Calculated properties

ordered CsBeAs<sub>0.5</sub>P<sub>0.5</sub> (#8) by r2SCAN+rVV10 => calculated energy gap 1.9 eV
La<sub>2</sub>Fe<sub>3</sub>Al<sub>9</sub> (#15) by r2SCAN meta-GGA => lanthanum electric field gradient (V<sub>zz</sub>) 2.64 ×10²¹ V/m², quadrupole asymmetry parameter for lanthanum 0.93, La quadrupolar coupling constant C<sub>Q</sub> (absolute value) 13.2 MHz, highest zero-field quadrupole resonance frequency of the La nuclei 2.56 MHz
EuAgSeF (#129) by r2SCAN meta-GGA => silver electric field gradient (V<sub>zz</sub>) -1.77 ×10²¹ V/m², quadrupole asymmetry parameter for silver 0.00, europium electric field gradient (V<sub>zz</sub>) 5.95 ×10²¹ V/m², quadrupole asymmetry parameter for europium 0.00, Eu quadrupolar coupling constant C<sub>Q</sub> (absolute value) 130 MHz, highest zero-field quadrupole resonance frequency of the Eu nuclei 39.0 MHz
Cs<sub>2</sub>KRhF<sub>6</sub> (#225) by r2SCAN meta-GGA => electron DOS mass m<sub>de</sub> 7.1 m₀, CB effective density of states at 300 K 4.8e+20 cm^-3, splitting between the lowest and second-lowest conduction bands 0.05 eV, hole effective mass 38 m₀, density of states effective mass of holes 50 m₀, N<sub>V</sub> (300 K) 8.9e+21 cm^-3
ordered BeSiAs<sub>1.5</sub>P<sub>0.5</sub> (#5) by r2SCAN meta-GGA => band gap E<sub>g</sub> neglecting spin-orbit coupling (r2SCAN) 1.26 eV
ordered Cs<sub>0.5</sub>Rb<sub>0.5</sub>Br (#123) by r2SCAN+rVV10 => in-plane (ab) electron effective mass 0.32 m₀, electron effective mass along [001] 0.33 m₀
Ho<sub>2</sub>Si<sub>4</sub>CN<sub>6</sub> (#14) by r2SCAN meta-GGA => stiffness coefficient c<sub>11</sub> 383 GPa, stiffness coefficient c<sub>12</sub> 96.0 GPa, stiffness coefficient c<sub>13</sub> 127 GPa, stiffness coefficient c<sub>22</sub> 245 GPa, stiffness coefficient c<sub>23</sub> 114 GPa, stiffness coefficient c<sub>33</sub> 390 GPa
AuCrSnSe<sub>3</sub> (#63) by r2SCAN meta-GGA => stiffness coefficient c<sub>11</sub> 87.8 GPa, stiffness coefficient c<sub>12</sub> 30.7 GPa, stiffness coefficient c<sub>13</sub> 33.2 GPa, stiffness coefficient c<sub>22</sub> 52.0 GPa, stiffness coefficient c<sub>23</sub> 53.9 GPa, stiffness coefficient c<sub>33</sub> 159 GPa